compound & space group & theory & remark & result \\
\hline
iridium triarsenide & No. 204 & r²SCAN+SOC & The undoped crystal's own electrons and holes change the coefficient by 10 μV/K or more up to 10¹⁸ per cm³ at 600 K and up to 10¹⁸ at 900 K, and the second set's often at heavier doping and lower temperature too. Those values hang on the gap, and on giving electrons and holes the same relaxation time. r2SCAN usually makes a gap too narrow. HSE06 gives these bands a gap of 0.78 eV & thermoelectric power of the undoped crystal at 300 K with density-of-states scattering 629 μV K⁻¹; thermoelectric power of the undoped crystal at 600 K with density-of-states scattering 269 μV K⁻¹; thermoelectric power of the undoped crystal at 900 K with density-of-states scattering 161 μV K⁻¹ \\
silver indium telluride & No. 33 & r²SCAN+SOC & The undoped crystal's own electrons and holes change the coefficient by 10 μV/K or more up to 10¹⁸ per cm³ at 600 K and up to 10¹⁹ at 900 K, and the second set's often at heavier doping and lower temperature too. Those values, of which some even have their sign reversed, hang on the gap, and on giving electrons and holes the same relaxation time. r2SCAN usually makes a gap too narrow. HSE06 gives these bands a gap of 0.85 eV & thermoelectric power of the undoped crystal at 300 K with density-of-states scattering -807 μV K⁻¹; thermoelectric power of the undoped crystal at 600 K with density-of-states scattering -399 μV K⁻¹; thermoelectric power of the undoped crystal at 900 K with density-of-states scattering -263 μV K⁻¹ \\
iron arsenide (FeAs$_{4}$) & No. 12 & r²SCAN+SOC & The undoped crystal's own electrons and holes change the coefficient by 10 μV/K or more up to 10¹⁸ per cm³ at 300 K, up to 10¹⁹ at 600 K and up to 10²⁰ at 900 K, and the second set's often at heavier doping and lower temperature too. Those values hang on the gap, and on giving electrons and holes the same relaxation time. r2SCAN usually makes a gap too narrow. HSE06 gives these bands a gap of 0.66 eV & thermoelectric power of the undoped crystal at 300 K with density-of-states scattering -53 μV K⁻¹; thermoelectric power of the undoped crystal at 600 K with density-of-states scattering 70 μV K⁻¹; thermoelectric power of the undoped crystal at 900 K with density-of-states scattering 93 μV K⁻¹ \\
strontium yttrium gold telluride (SrYAuTe$_{3}$) & No. 11 & r²SCAN+SOC & The undoped crystal's own electrons and holes change the coefficient by 10 μV/K or more up to 10¹⁸ per cm³ at 600 K and up to 10¹⁹ at 900 K, and the second set's often at heavier doping and lower temperature too. Those values hang on the gap, and on giving electrons and holes the same relaxation time. r2SCAN usually makes a gap too narrow. HSE06 gives these bands a gap of 0.79 eV & thermoelectric power of the undoped crystal at 300 K with density-of-states scattering -43 μV K⁻¹; thermoelectric power of the undoped crystal at 600 K with density-of-states scattering -112 μV K⁻¹; thermoelectric power of the undoped crystal at 900 K with density-of-states scattering -127 μV K⁻¹ \\
stannite SnHgCu$_{2}$Te$_{4}$ & - & HSE06+SOC & - & thermoelectric power of the undoped crystal at 300 K with density-of-states scattering -175 μV K⁻¹; thermoelectric power of the undoped crystal at 600 K with density-of-states scattering -170 μV K⁻¹; thermoelectric power of the undoped crystal at 900 K with density-of-states scattering -144 μV K⁻¹ \\
magnesium gallium tin arsenide (MgGa$_{2}$SnAs$_{4}$) & No. 121 & HSE06+SOC & - & thermoelectric power of the undoped crystal at 600 K with density-of-states scattering -921 μV K⁻¹; thermoelectric power of the undoped crystal at 900 K with density-of-states scattering -606 μV K⁻¹ \\
tantalum rhodium germanide (TaRhGe) & No. 62 & r²SCAN+SOC & The undoped crystal's own electrons and holes change the coefficient by 10 μV/K or more up to 10²¹ per cm³ at 300 K, up to 10²¹ at 600 K and up to 10²¹ at 900 K, and the second set's often at heavier doping and lower temperature too. Those values hang on the overlap, and on giving electrons and holes the same relaxation time. HSE06 gives these bands no gap & thermoelectric power of the undoped crystal at 300 K with density-of-states scattering -23 μV K⁻¹; thermoelectric power of the undoped crystal at 600 K with density-of-states scattering -28 μV K⁻¹; thermoelectric power of the undoped crystal at 900 K with density-of-states scattering -25 μV K⁻¹ \\
Ba3Sc2S6 & I4/mmm & HSE06+SOC & - & thermoelectric power of the undoped crystal at 900 K with density-of-states scattering 296 μV K⁻¹ \\
InNbO3 & R-3 & r²SCAN+SOC & The undoped crystal's own electrons and holes change the coefficient by 10 μV/K or more up to 10¹⁸ per cm³ at 900 K, and the second set's often at heavier doping and lower temperature too. Those values hang on the gap, and on giving electrons and holes the same relaxation time. r2SCAN usually makes a gap too narrow. HSE06 gives these bands a gap of 1.53 eV & thermoelectric power of the undoped crystal at 600 K with density-of-states scattering 885 μV K⁻¹; thermoelectric power of the undoped crystal at 900 K with density-of-states scattering 589 μV K⁻¹ \\
Ba$_{5}$BiSbO$_{2}$ & No. 123 & HSE06+SOC & - & thermoelectric power of the undoped crystal at 300 K with density-of-states scattering 47 μV K⁻¹; thermoelectric power of the undoped crystal at 600 K with density-of-states scattering -67 μV K⁻¹; thermoelectric power of the undoped crystal at 900 K with density-of-states scattering -112 μV K⁻¹ \\
Ca3AsP & P21/c & HSE06+SOC & - & thermoelectric power of the undoped crystal at 900 K with density-of-states scattering -659 μV K⁻¹ \\
yttrium scandium sulfide (YSc$_{3}$S$_{6}$) & No. 11 & r²SCAN+SOC & The undoped crystal's own electrons and holes change the coefficient by 10 μV/K or more up to 10¹⁸ per cm³ at 900 K, and the second set's often at heavier doping and lower temperature too. Those values hang on the gap, and on giving electrons and holes the same relaxation time. r2SCAN usually makes a gap too narrow. HSE06 gives these bands a gap of 1.55 eV & thermoelectric power of the undoped crystal at 600 K with density-of-states scattering 233 μV K⁻¹; thermoelectric power of the undoped crystal at 900 K with density-of-states scattering 125 μV K⁻¹ \\
Sr3Si2P4 & C2/c & r²SCAN+SOC & The undoped crystal's own electrons and holes change the coefficient by 10 μV/K or more up to 10¹⁸ per cm³ at 900 K, and the second set's often at heavier doping and lower temperature too. Those values hang on the gap, and on giving electrons and holes the same relaxation time. r2SCAN usually makes a gap too narrow. HSE06 gives these bands a gap of 1.56 eV & thermoelectric power of the undoped crystal at 600 K with density-of-states scattering -978 μV K⁻¹; thermoelectric power of the undoped crystal at 900 K with density-of-states scattering -659 μV K⁻¹ \\
Bi$_{3}$SbSe$_{6}$ & No. 11 & HSE06+SOC & - & thermoelectric power of the undoped crystal at 600 K with density-of-states scattering -677 μV K⁻¹; thermoelectric power of the undoped crystal at 900 K with density-of-states scattering -459 μV K⁻¹ \\
samarium copper phosphide (SmCuP$_{2}$) & No. 139 & r²SCAN+SOC & The undoped crystal's own electrons and holes change the coefficient by 10 μV/K or more up to 10²¹ per cm³ at 300 K, up to 10²¹ at 600 K and up to 10²¹ at 900 K, and the second set's often at heavier doping and lower temperature too. Those values, of which some even have their sign reversed, hang on the overlap, and on giving electrons and holes the same relaxation time. r2SCAN can close a real gap. In the DFT code and without spin-orbit coupling, HSE06 gives these bands no gap & thermoelectric power of the undoped crystal at 300 K with density-of-states scattering -8 μV K⁻¹; thermoelectric power of the undoped crystal at 600 K with density-of-states scattering -20 μV K⁻¹; thermoelectric power of the undoped crystal at 900 K with density-of-states scattering -30 μV K⁻¹ \\
potassium tetrachloroaurate & No. 14 & r²SCAN+SOC & The undoped crystal's own electrons and holes change the coefficient by 10 μV/K or more up to 10¹⁸ per cm³ at 900 K, and the second set's often at heavier doping and lower temperature too. Those values hang on the gap, and on giving electrons and holes the same relaxation time. r2SCAN usually makes a gap too narrow. HSE06 gives these bands a gap of 2.59 eV; The holes are so heavy that they may hop rather than move in bands, which the calculation assumes & thermoelectric power of the undoped crystal at 900 K with density-of-states scattering -844 μV K⁻¹ \\
Ta-Ga compound TaGa$_{3}$ & No. 139 & HSE06+SOC & - & thermoelectric power of the undoped crystal at 300 K with density-of-states scattering 2 μV K⁻¹; thermoelectric power of the undoped crystal at 600 K with density-of-states scattering -9 μV K⁻¹; thermoelectric power of the undoped crystal at 900 K with density-of-states scattering -9 μV K⁻¹ \\
Ag3SeO3F3 & R3 & HSE06+SOC & - & thermoelectric power of the undoped crystal at 600 K with density-of-states scattering -741 μV K⁻¹; thermoelectric power of the undoped crystal at 900 K with density-of-states scattering -479 μV K⁻¹ \\
thallium copper zirconium sulfide (TlCuZrS$_{3}$) & No. 63 & r²SCAN+SOC & The undoped crystal's own electrons and holes change the coefficient by 10 μV/K or more up to 10¹⁹ per cm³ at 900 K, and the second set's often at heavier doping and lower temperature too. Those values hang on the gap, and on giving electrons and holes the same relaxation time. r2SCAN usually makes a gap too narrow. HSE06 gives these bands a gap of 1.54 eV & thermoelectric power of the undoped crystal at 600 K with density-of-states scattering 230 μV K⁻¹; thermoelectric power of the undoped crystal at 900 K with density-of-states scattering 169 μV K⁻¹ \\
barium lanthanum silver selenide (Ba$_{2}$LaAg$_{5}$Se$_{6}$) & No. 12 & HSE06+SOC & - & thermoelectric power of the undoped crystal at 900 K with density-of-states scattering -556 μV K⁻¹ \\
strontium calcium phosphide (Sr$_{8}$CaP$_{6}$) & No. 148 & HSE06+SOC & - & thermoelectric power of the undoped crystal at 600 K with density-of-states scattering -112 μV K⁻¹; thermoelectric power of the undoped crystal at 900 K with density-of-states scattering -131 μV K⁻¹ \\
BiIn3S4 & Cc & HSE06+SOC & - & thermoelectric power of the undoped crystal at 600 K with density-of-states scattering -889 μV K⁻¹; thermoelectric power of the undoped crystal at 900 K with density-of-states scattering -590 μV K⁻¹ \\
silver copper titanium telluride (AgCuTiTe$_{3}$) & No. 12 & r²SCAN+SOC & The undoped crystal's own electrons and holes change the coefficient by 10 μV/K or more up to 10¹⁹ per cm³ at 300 K, up to 10²⁰ at 600 K and up to 10²⁰ at 900 K, and the second set's often at heavier doping and lower temperature too. Those values hang on the gap, and on giving electrons and holes the same relaxation time. r2SCAN usually makes a gap too narrow. HSE06 gives these bands a gap of 0.46 eV & thermoelectric power of the undoped crystal at 300 K with density-of-states scattering 134 μV K⁻¹; thermoelectric power of the undoped crystal at 600 K with density-of-states scattering 57 μV K⁻¹; thermoelectric power of the undoped crystal at 900 K with density-of-states scattering 33 μV K⁻¹ \\
Sr-Pt-Al compound SrPt$_{3}$Al$_{2}$ & No. 191 & HSE06+SOC & - & thermoelectric power of the undoped crystal at 300 K with density-of-states scattering 2 μV K⁻¹; thermoelectric power of the undoped crystal at 600 K with density-of-states scattering 4 μV K⁻¹; thermoelectric power of the undoped crystal at 900 K with density-of-states scattering 0 μV K⁻¹ \\